First-principles data

Ga2 S4 Sr1 [Fddd] by r2SCAN+rVV10 => enthalpy of formation -1.39 eV/atom
Cl12 Cr2 Rb1 Tl3 V2 [Pm] by DFT (r2SCAN) (remark: the magnetic order is undecided) => total magnetic moment per atom 0.00 μ_B/atom